formula; system; functional; remark; leaving-group distance d(Si–H_lg) at the attacked Si [Å]; d(Si–Br) between the attacked atom and the Br from the molecule [Å]; distance of the transferred hydrogen atom from the molecule's bromine atom [Å]; separation between the leaving and transferred hydrogen atoms [Å]
hydrogenated amorphous silicon carbonitride (SiCN:H) with 21% H (modelled as Si46N32C26H28); reaction Si-H + HBr → Si-Br + H2 of one molecule with one Si-H bond, at one 1.5 Å bond picked as typical, with the attacked Si bonded to H at 1.50, C at 1.78, C at 1.82 and C at 1.97 Å, and the leaving H to 1 Si, with the molecule beside it, before it reacts; r2SCAN+rVV10; the glass is a bond-switching model; 1.49; 4.07; 1.48; 2.66